Formula	Symmetry	Case	Theory	Remark	Result
a-Al₂O₃ with a surface OH coverage of 7.2 per nm²	-	methanethiol adsorbed, 1.11 nm² supercell	optB88-vdW//r2SCAN+rVV10	not checked against measurements; one patch of a glass that a learned potential made; the slab has a lower form	molecular adsorption energy (negative if bound) -0.83 eV
CH₃NH₂(ads) → CH₃(ads) + NH₂(ads) on TiSi(210) (Si termination, cell axes b < c < a)	-	-	optB88-vdW//rev-vdW-DF2	the same calculation in rev-vdW-DF2 missed its lab check	activation barrier from the adsorbed reactant 2.13 eV; energy of the transition state relative to the gas-phase reactant 0.73 eV
an O vacancy near the interface of amorphous HfO2 on amorphous InGa3Zn2O8	-	0.7 Å into the amorphous InGa3Zn2O8 from interface 2, total charge 0, reaction: the O vacancy + H2 → 2 H on its cations	HISS	one path at one site in one model; may include a change elsewhere in the stack; not checked against measurements	energy of the final state relative to the neutral site alone and H2 in the gas -0.88 eV
niobium metal (Nb)	Im3̄m	free-standing [110] nanowire (d = 1.09 nm), periodic cell containing 24 atoms	r2SCAN	magnetic here, unlike the bulk, perhaps spuriously	mean change in bond length on relaxing from the ideal cut -2.7 %; largest distance between nuclei across the wire 9.7 Å
In-Ga-Zn oxide (amorphous, 2:1:1 metal atomic ratio)	-	O atom (bonded to 2 In and 2 Zn; 2.61 Å from the defect) at an O vacancy holding two H (charge 0; as two H on metals; the missing O was bonded to 1 In, 1 Ga and 2 Zn; nearest metals In at 1.9 Å, Ga at 2.0 Å, Zn at 2.1 Å, Zn at 2.2 Å and Zn at 3.6 Å)	LAK on r2SCAN geometries	such values missed their lab check; a learned potential made the glass	quadrupole coupling C_Q of ¹⁷O -2.35 MHz
fluorinated β-Ga2O3(010), with 11.6 F per nm²	-	reaction Ga* + 3 F* + 3 Al(CH3)3(g) → Ga vacancy + Ga(CH3)3(g) + 3 AlF(CH3)2(g) at a top Ga atom (originally bonded to 3 F and 2 O), 1.37 nm² cell	HSE06-D3(BJ)//r2SCAN+rVV10	r2SCAN+rVV10 missed its lab check on which materials etch; the surface is metastable, as it has a lower form	overall reaction energy per atom removed 0.93 eV
vertical heterostructure of bottom MoSe₂ (AbA), middle WSe₂ (BcB) and top MoSe₂ (AbA) monolayers	-	stacking written from the bottom layer up, anion sites capitalized, lattice mismatch fully accommodated by strain	HSE06 on r2SCAN+rVV10 geometries	not checked against measurements	valence band maximum relative to the vacuum above (at Γ) -5.346 eV; share of the valence band maximum on layer 1 from the bottom 16 %; share of the valence band maximum on layer 2 from the bottom 67 %; share of the valence band maximum on layer 3 from the bottom 16 %; conduction band minimum relative to the vacuum above (at K) -3.808 eV; share of the conduction band minimum on layer 1 from the bottom 50 %
cobalt disilicide (CoSi₂)	Fm3̄m	solute Mo atoms, rich limits from the elemental reference phases or the onset of spontaneous vacancy formation, neglecting secondary compound phases	r2SCAN	not checked against measurements	equilibrium activation energy of diffusion as an interstitial, from its most stable site (Co-rich) 3.09 eV; equilibrium activation energy of diffusion as an interstitial, from its most stable site (Si-rich) 2.86 eV
wurtzite GaN	P63mc	Mn on Ga's site, charge +2, spin 1, about C3v symmetry, nucleus: Mn with 4 N at 1.81 Å, part of the defect and with the most spin	r2SCAN on HSE06 geometries	not checked against measurements	quadrupole coupling eQVzz/h of ⁵⁵Mn 4.08 MHz
an isolated pair of neutral He and Xe atoms	-	lowest electronic state found	scalar-relativistic r2SCAN	-	highest occupied orbital energy (2.4 Å apart) -8.20 eV; highest occupied orbital energy (2.6 Å apart) -8.36 eV; highest occupied orbital energy (2.8 Å apart) -8.46 eV; highest occupied orbital energy (3 Å apart) -8.51 eV; highest occupied orbital energy (3.25 Å apart) -8.55 eV
gaseous Zr(MeCp)Me(OMe)	-	name: methoxo(methyl)(methylcyclopentadienyl)zirconium	ωB97X-D3(BJ)	-	Hirshfeld spin population on the methyl ligand 0.02; Hirshfeld spin population on the methoxo ligand 0.01
gas-phase reaction Zn(OtBu)2 + NH3 → Zn(NH2)(OtBu) + tBuOH	-	-	ωB97M(2)//PBE0-D3(BJ)	not checked against measurements	reaction enthalpy at 298 K 21.2 kJ/mol
(Ga, Mo) co-doped anatase TiO₂ (2 Ga_Ti + 1 Mo_Ti in 8 f.u.)	-	most stable of the configurations considered, cell and ions relaxed without stress, Cm (No. 8), a ≤ b along the ideal anatase axes	PBEsol	not checked against measurements	lattice constant a 3.755 Å; lattice constant b 3.775 Å; lattice constant c 9.710 Å; volume per formula unit 34.41 Å³; largest deviation of a cell angle from 90° 0.2 degrees
In-Ga-Zn oxide (amorphous, 10:1:1 metal atomic ratio)	-	O atom (bonded to 4 In; 3.19 Å from the defect) at interstitial H (charge -1; as a hydroxyl; nearest metals In at 2.4 Å, In at 2.5 Å, In at 2.6 Å, In at 2.7 Å and In at 2.9 Å)	HSE06 on r2SCAN geometries	such values missed their lab check; a learned potential made the glass; the structure isn't a minimum in HSE06; it may ionize in a larger cell; metals trap two of the electrons, and in HSE06 such forms are almost never as stable as charge +1; includes a lasting rearrangement of the glass	quadrupole coupling C_Q of ¹⁷O 3.59 MHz
the gas-phase dissociative ionization e⁻ + BEtCl → BEt + Cl⁺ + 2 e⁻	-	-	B2GP-PLYP-D3(BJ)//ωB97X-D3(BJ)	not checked against measurements	thermochemical threshold energy at 0 K 17.06 eV
O(2×2)/Ru(0001) surface with hcp-site O at 1/4 ML coverage	-	Mo atom (bonded to 4 N, and to O and Ru of the surface) of intact adsorbed Mo(NMe2)4, surface concentration Γ = 0.99 nm⁻²	r2SCAN+rVV10	partly dissociated, with a bond stretched by over 18%	shortest bond length Mo-N 1.96 Å; longest bond length Mo-N 2.35 Å; bond length Mo-O (to the surface) 2.15 Å; bond length Mo-Ru (to the surface) 2.48 Å; height above the adsorbate-free surface's top heavy atom 1.3 Å
gas-phase dissociative ionization e⁻ + SiMe2(SH) → SiMe(SH)⁺ + CH3 + 2 e⁻	-	-	PBE0-D3(BJ)//ωB97X-D3(BJ)	not checked against measurements	thermochemical threshold energy at 0 K 10.41 eV
Σ3 (112)[1-10] symmetric tilt grain boundary in bcc Mo	-	0 K tensile test along the boundary normal without Poisson contraction, 20-site bicrystal, smallest width 2.7 Å, boundary separation 13 Å, cutoff energy 450 eV, strain referenced to the pristine bicrystal length, tensile positive	PBEsol	not fully relaxed	normal stress (at 23.25% strain) 28.5 GPa; normal stress (at 24% strain) 23.7 GPa
HfSiO₄ in the amorphous state	-	one triplet O2 molecule, bottleneck site of one cell, centred 1.89 Å from the nearest atom of the original gas-free glass, encircled by 1 Hf, 5 Si and 6 O ring atoms, nearest contact oxygen to oxygen at 2.37 Å	PBE0-D3(BJ) on r2SCAN+rVV10 geometries	not checked against measurements; a learned potential made the glass; the search can miss sites where the gas takes an electron or reacts	barrier to permeation (highest point of the easiest path through the glass, relative to the free gas) 1.49 eV; barrier to diffusion (highest point of the easiest path through the glass, relative to the lowest site) 1.49 eV
bare copper(111)	-	inhibitor layer of N,N-dimethylaniline (bound by PhNMe2 → C8H10N* + ½ H2), 1.48 nm² supercell	rev-vdW-DF2//r2SCAN+rVV10	r2SCAN+rVV10 missed its lab check on layers' densities and losses; the full layer is unfavourable at 200 °C and 100 Pa; this layer may not form	saturation coverage (until sites run out or further molecules gain over 0.5 eV less than the first) 2.7 molecules per nm²
isolated system of one neutral argon atom and one neutral krypton atom	-	ΔE = E_pair − ΣE_atom, lowest electronic state identified	scalar-relativistic r2SCAN	this method missed its lab check on noble gases' repulsion below 80 eV	interaction energy (0.2 Å apart) 11820.1 eV; interaction energy (0.25 Å apart) 7230.7 eV; interaction energy (0.3 Å apart) 4713.6 eV; interaction energy (0.35 Å apart) 3255.6 eV; interaction energy (0.4 Å apart) 2352.8 eV; interaction energy (0.45 Å apart) 1714.8 eV
Si–O bond cleavage in Si(OSiH₃)(OH)₂-OSiH₃ (a cluster model of SiO₂) by HF in aqueous solution	-	6 additional explicit water molecules, 1 M etchant, associative mechanism	ωB97M-V/SMD//B3LYP-D4	this method missed its lab check	gas-phase electronic part of the Gibbs energy barrier at 25 °C -32.1 kJ/mol; continuum solvation part of the Gibbs energy barrier at 25 °C 7.6 kJ/mol; zero-point part of the Gibbs energy barrier at 25 °C 19.3 kJ/mol; thermal enthalpy part of the Gibbs energy barrier at 25 °C -6.0 kJ/mol; entropic (-TΔS) part of the Gibbs energy barrier at 25 °C 70.5 kJ/mol
unsupported 2-cation-layer ZrO₂ (100) slab cleaved from the monoclinic P21/c phase	-	no adsorbates	r2SCAN+rVV10	not checked against measurements	spacing between cation layers 1 and 2 (counted from the surface, mean of both faces) 2.117 Å
the gas-phase reaction RuCp2 + Si(OH)(NH2)3 → Ru(OSi(NH2)3)Cp + CpH	-	second reactant: a molecular model of a silanol on nitride; surface modeled: silicon nitride	PW6B95-D3(BJ)//ωB97X-D3(BJ)	not checked against measurements; the new group bends back onto the metal, which a surface may not allow	reaction enthalpy at 298 K 204.7 kJ/mol